Computed values

At the GGA-PBEsol level, tetragonal Co$_{6}$PdGaN$_{2}$ (No. 123) (applied [110]–[001] shear of +1.5%) shows a N(E) within ~0.2 eV of E$_{F}$ of 1.097 states/eV per atom, a spin polarisation near the Fermi level of -53.45 %, a maximum atom-resolved spin moment of 1.401 μB, an E(ε) − E(0) of 0.560 meV/atom and a shearing stress of 1.165 GPa.

At the PBE+D3(BJ) level, VWS2Se2 (P-6m2) shows a N(E) within ~0.2 eV of E$_{F}$ of 0.421 states/eV per atom, a spin polarisation near the Fermi level of -44.01 % and a maximum atom-resolved spin moment of 0.644 μB.

According to GGA-PBEsol, cubic AuZn$_{3}$ (No. 221) (in the AuCu$_{3}$ lattice) (remark: doubtful) has a N(E) within ~0.2 eV of E$_{F}$ of 0.194 states/eV per atom.

At the GGA-PBEsol level, orthorhombic Sc$_{2}$Hf$_{5}$ZrN$_{2}$ (No. 38) shows a N(E) within ~0.2 eV of E$_{F}$ of 0.615 states/eV per atom.